DFT results

Formula, Case, Theory, Remark, Result
In-Ga-O in the amorphous phase (In:Ga at. ratio 1:2), "In atom (bonded to 5 O; to 6 O without the defect; 2.54 Å from the defect) at interstitial H (charge -1; as a hydroxyl; nearest metals Ga at 2.3 Å, In at 2.5 Å, In at 2.5 Å, In at 2.8 Å and Ga at 3.1 Å)", r2SCAN, "such values missed their lab check, which had only other elements; a learned potential made the glass; metals trap two of the electrons, and in HSE06 such forms are almost never as stable as charge +1; includes a lasting rearrangement of the glass", ¹¹⁵In quadrupole coupling C_Q (eQV_zz/h) 220 MHz; quadrupole asymmetry parameter η 0.24
amorphous In-Ga-Zn-O (In:Ga:Zn = 2:3:1), "In atom (bonded to 7 O; to 6 O without the defect; 3.79 Å from the defect) at interstitial H (charge -1; as H on metal; nearest metals In at 1.9 Å, In at 1.9 Å, In at 2.8 Å, Ga at 3.0 Å and Ga at 3.1 Å)", LAK on r²SCAN geometries, "such values missed their lab check, which had only other elements; a learned potential made the glass; usually not the lowest form at this charge; includes a lasting rearrangement of the glass", ¹¹⁵In quadrupole coupling C_Q (eQV_zz/h) -93 MHz